## In-Zn-O in the amorphous phase (In:Zn at. ratio 1:2), O atom (bonded to 1 In and 3 Zn; 2.57 Å from the defect) at an O vacancy with one H 2.5 Å away (charge -1; as H on metal; the missing O was bonded to 1 In and 3 Zn; the metals nearest to the vacant site are In at 1.6 Å, Zn at 1.8 Å, Zn at 1.8 Å, Zn at 2.1 Å and In at 3.4 Å)
LAK on r²SCAN geometries results
remark: such values missed their lab check; a learned potential made the glass; it may ionize in a larger cell; metals trap two of the electrons, and in HSE06 such forms are almost never as stable as charge +1
¹⁷O quadrupole coupling constant (C_Q): 2.04 MHz